1. Ti substituting for Al at the coincidence interface of NiAl(110) with bcc Ta(110), most stable site, one solute atom per 0.70 nm², matched at 2:3 surface cells, rotated by 0°, Ta strained by 0.1% and 0.1%: r2SCAN meta-GGA (remark: an idealized interface, with no sites tried inside the Ta) shortest Ti-Ni distance from the solute 2.47 Å, shortest Ti-Al distance from the solute 2.86 Å, Bader charge of the Ti solute 1.40 e, Voronoi volume of the Ti solute 11.9 Å³